Calculated properties

We ran MVS on cubic K2CaMgF6 in Fm-3m and found that its calculated min. direct gap is 8.232 eV.

When wurtzite GaP in P63mc (+3.6% biaxial strain in the (10-10) plane) is calculated with GGA-PBEsol, the strain energy is 27.17 meV per atom and the direction-averaged in-plane stress σ_ip (positive for tension) is 5.948 GPa.

When TiSnS2Se2 in P1 is calculated with vdW-DF-cx, the DOS within ~0.4 eV of E_F is 0.290 states/eV per atom.

When monoclinic Ga3AlN2P2 in Cm (+1.5% [010] uniaxial strain) is calculated with GGA-PBEsol, the strain energy is 1.949 meV per atom and the uniaxial stress σ (positive in tension) is 2.725 GPa.

When ZnHgSeTe in Cm is calculated with SevenNet-l3i5 (machine-learned potential), the highest Γ-point phonon frequency of the simulation cell is 183.8 cm^-1.

We ran r²SCAN on rhombohedral Y2ZnPd3 in R-3m and found that its elastic stiffness coefficient c33 is 206.7 GPa, its elastic stiffness coefficient c44 is 26.23 GPa, its Voigt-Reuss-Hill Poisson ratio ν_VRH is 0.336, its longitudinal sound velocity v_l (polycrystalline) is 4.528 km/s, its speed of sound (shear waves, polycrystal) is 2.248 km/s and its Θ_D (elastic) is 283.7 K.

We ran r²SCAN on monoclinic Cd3SbBr3 in Pm and found that its m_h* (harmonic average over directions) is 0.250 m₀.

When rhombohedral Cu5S2SeTe2 in R3m is calculated with HSE, the DOS within ~0.2 eV of E_F is 0.564 states/eV per atom.

We ran GGA-PBEsol on tetragonal Hf2RuN3 in I4/mmm and found that its in-plane ρλ product is 8.816 10⁻¹⁶ Ω m², its ρλ product along [001] is 68.15 10⁻¹⁶ Ω m² and its Voigt-Reuss-Hill Poisson ratio ν_VRH is 0.348.

When trigonal Be3Hg2ZnS6 in P3m1 (-3.6% equibiaxial strain in (0001)) is calculated with GGA-PBEsol, the strain energy is 20.56 meV per atom and the direction-averaged in-plane stress σ_ip (positive for tension) is -5.236 GPa.

When BaNbP2O8 in C2/m is calculated with OFR2 (remark: doubtful: a missing or small moment may come from starting with too little spin, or none), the calculated band gap is 0.00 eV.

When hexagonal ZrCuSn in P63mc (+1.5% equibiaxial strain in (0001), other strain components zero) is calculated with PET-OMAD-S (machine-learned potential), the strain energy is 7.039 meV per atom and the direction-averaged in-plane stress σ_ip (positive for tension) is 3.958 GPa.